GdMo6Se8 (R-3): theory against experiment

Band gap. Experiment gives 0 eV (PbMo6S8 type, a metal, no gap). Calculations give 0.00 eV with DFT (r2SCAN).